Simulation summary

Within HSE06 hybrid DFT, Re incorporated on the Ga sublattice (Re_Ga) in GaN (charge +3, spin 1/2, about Cs symmetry, nucleus: Ga with 4 N at 1.91 to 2.09 Å, 3.29 Å from the atom with the most spin) (remark: the isotropic part lacks core polarization) is found to have a ⁶⁹Ga isotropic hyperfine coupling of 6.23 MHz and an axial hyperfine coupling constant b of ⁶⁹Ga (with A∥ = a + 2b) of 0.51 MHz. A complex of Zr incorporated on the Ga sublattice and Li incorporated on the Ga sublattice (Zr_Ga–Li_Ga) in monoclinic Ga2O3 (charge +1, spin 1, on the Ga site with 4 O at a mean 1.84 Å and the Ga site with 6 O at a mean 2.00 Å, about C1 symmetry, nucleus: Ga with 6 O at 1.93 to 2.06 Å, 2.01 Å from the atom with the most spin) was studied in HSE06 hybrid DFT (remark: the isotropic part lacks core polarization), where its ⁶⁹Ga isotropic hyperfine coupling equals -33.2 MHz and its axial hyperfine coupling constant b of ⁶⁹Ga (with A∥ = a + 2b) equals -0.45 MHz.